Simulation summary

Crystal, Symmetry, Case, Theory, Formation enthalpy [eV]
Pb2SeTe, Pmm2, "neutral Te interstitial, 32-atom cell, from the pure elements", DFT-r2SCAN, 1.5